According to DFT-r2SCAN, Sc<sub>2</sub>HfPd<sub>3</sub> (Cmmm) has a width of the energy range where the principal components of Re ε differ in sign of 0.00 eV and an average imaginary part of the interband relative permittivity (800–2500 nm) of 22.